Calculations on the reaction RuCpEt(CO)2 → Ru(C5H5)Et(CO)* + CO* (RuCpEt(CO)2 = dicarbonyl(cyclopentadienyl)(ethyl)ruthenium) on clean TiN(100) (supercell area of 1.16 nm²) with RPBE//r2SCAN+rVV10 (remark: r2SCAN+rVV10 missed its lab check on barriers) yield an ETS − EIS, with the adsorbed state as initial state (IS) of 1.30 eV and an apparent activation energy relative to the separated reactants of 1.76 eV.

With r2SCAN+rVV10, we obtain for the reaction C6H6O3P* + H* → C6H6 + HO3P* at a full inhibitor layer of phenylphosphonic acid (bound by PhPO3H2 + OH* → PC6H5O3* + H* + H2O; 3.3 per nm²) on amorphous HfO2 with 6.7×10¹⁴ OH/cm² (supercell area of 1.19 nm²) (remark: this method missed its lab check on layers' densities and losses; one patch of a glass that a learned potential made) a reaction barrier of 2.53 eV.

With r2SCAN+rVV10, we obtain for the reaction O-H* + Ir(MeCp)(chd) → O-Ir(MeCp)(chd·H)* (Ir(MeCp)(chd) = (1,3-cyclohexadiene)(methylcyclopentadienyl)iridium) on SiOCH model surface of methylated a-SiO2 (2.8 Si-CH3/nm², 1.4 OH/nm²) (supercell area of 1.45 nm²) (remark: this method missed its lab check on barriers; one patch of a glass that a learned potential made; the slab may have a lower form) an ETS − EIS, with the adsorbed state as initial state (IS) of 1.40 eV and an apparent activation energy relative to the separated reactants of 0.59 eV.